[HSE] Si-I, B–Zn defect pair (B_Si–Zn_Si), charge 0, spin 1/2, about Cs symmetry, nucleus: Si with 4 Si at 2.35 to 2.36 Å, 3.79 Å from the atom with the most spin, mean of 2 alike (remark: the ground state is unsure; probably depends on the cell's size): Voronoi atomic spin population ρ = 0.017 electrons, spin-up minus spin-down s occupation in the atom's PAW sphere = 0.001 electrons, spin-up minus spin-down p occupation in the atom's PAW sphere = 0.008 electrons